According to r2SCAN meta-GGA, the complex formed by a missing As atom and interstitial H in zinc-blende aluminum arsenide (F-43m) (charge -2, Cs symmetry, atom: the defect's H, with 2 Al as neighbours) has an Al–H–Al bond angle of 179 degrees.
At the RPBE//rev-vdW-DF2 level, the decomposition of surface-bound CCHCH2CCCH2CH2CHO to surface-bound CCHCH2CCCH2CH2CO and hydrogen adatom on Ir(211) (remark: not checked against measurements) shows a reaction energy at infinite separation of the adsorbed species of -0.81 eV.
According to HSE06 hybrid DFT, a Cr-on-Ga substitution in wurtzite gallium nitride (P63mc) (charge +1, spin 1, about C3v symmetry) has a N↑ − N↓ summed over all Cr atoms of 2.01 electrons, a N↑ − N↓ summed over all Ga atoms of 0.08 electrons and a N↑ − N↓ summed over all N atoms of -0.10 electrons.
At the DD-RSH-CAM level, interstitial Na in As2Se3 (arsenic triselenide) (C2/m) (remark: a lower state may be missing; this method missed its lab check) shows a maximum stable charge state of 1 e and a lower limit of the stable charge states of 0.00 e.
According to DFT (PBEsol), the Si atom at the [1-210]-axis symmetric tilt grain boundary on the (10-13) plane of hcp Ru (one solute atom per 0.67 nm²) (remark: the same calculation in r2SCAN missed its lab check) has an energy change on moving the solute from a substitutional site in bulk Ru to the most stable segregation site of -0.72 eV.
According to LAK + Boltzmann transport with a constant mean free path, BaAg2Ge2 (I4/mmm) (r2SCAN structure) (remark: not checked against measurements) has a [ρ(B) − ρ(0)]/ρ(0) (orbital, B ⊥ J, mean of three axes, Bλ = 100 T nm) of 0.62 %, a [ρ(B) − ρ(0)]/ρ(0) (orbital, B ⊥ J, mean of three axes, Bλ = 1000 T nm) of 25 %, a relative resistivity change from orbital motion in a longitudinal magnetic field, averaged over three axes at Bℓ = 100 T nm of 0.26 % and a relative resistivity change from orbital motion in a longitudinal magnetic field, averaged over three axes at Bℓ = 1000 T nm of 10 %.
According to HSE06 hybrid DFT, the complex formed by interstitial C and interstitial O in 4H-silicon carbide (4H polytype, charge -1, spin 1/2, about Cs symmetry, nucleus: Si with 4 C at 1.83 to 1.89 Å, 2.61 Å from the atom with the most spin, mean of 2 alike) has a Voronoi spin population of the atom of 0.037 electrons, an atomic s spin population ρ_s (PAW sphere) of 0.011 electrons, a p-projected spin magnetization within the atom's PAW sphere of 0.020 electrons and an integrated d spin density inside the atomic PAW sphere of 0.005 electrons.
According to rev-vdW-DF2, the reaction RhCl(PF3)2(g) + 1/4 CH3OH(g) + 1/8 O2(g) → Rh(s) + 2 PF3(g) + 1/4 CO2(g) + HCl(g) (remark: this method missed its lab check, putting depositions too far uphill) has an electronic reaction energy ΔE_r of -0.52 eV, a ΔG at 200 °C with each gas at 1 bar of -1.94 eV, a ΔG at 300 °C with each gas at 1 bar of -2.20 eV and a ΔG at 400 °C with each gas at 1 bar of -2.44 eV.
At the PBEsol on HSE06 geometries level, a divacancy (V2) in diamond-cubic germanium (Fd-3m) (at the measured lattice, charge -3, spin 1/2, about C1 symmetry, nucleus: Ge with 3 Ge at 2.48 to 2.50 Å, 3.34 Å from the atom with the most spin) (remark: probably depends on the cell's size; sensitive to the k-mesh) shows a Voronoi spin population of the atom of 0.018 electrons.
According to transition-state theory on ωB97M-V//r2SCAN+rVV10, the reaction BuSH → SBu* + H* (by S-H scission; BuSH = butanethiol) on amorphous HfO2 with 6.7 OH per nm² (1.19 nm² cell, gas at 10 Pa) (remark: r2SCAN+rVV10 missed its lab check on sticking probabilities; one patch of a glass that a learned potential made; the product can fall back, so it assumes a further step that takes 1 s; the product is barely a minimum; with estimated vibrations) has a log10 of the net rate per site in s⁻¹ at 150 °C, for this reaction in the absence of competing ones of -4.8, a log10 of the net rate per site in s⁻¹ at 250 °C, for this reaction in the absence of competing ones of -6.6, a log10 of the net rate per site in s⁻¹ at 350 °C, for this reaction in the absence of competing ones of -7.8 and a log10 of the net rate per site in s⁻¹ at 450 °C, for this reaction in the absence of competing ones of -8.7.
According to PBEsol on r2SCAN geometries, a Cu-on-P substitution in MoP (molybdenum phosphide) (P-6m2) (rich limits set by the pure elements or spontaneous vacancies, ignoring other compounds) (remark: not checked against measurements) has a defect formation energy of dissolved Cu, Mo-rich chemical potentials, bulk Cu reference of 1.13 eV and a defect formation energy of dissolved Cu, P-rich chemical potentials, bulk Cu reference of 2.66 eV.
According to r2SCAN+rVV10, the reaction O-H* + SiMe3(NMe2) → O-SiMe3* + HNMe2 (first ligand exchange) on Si(100)-(2×1) with one OH and one H per dimer, all OH on the same side of the dimer row (1.18 nm² cell) has a new Si-O bond length in the product of 1.66 Å.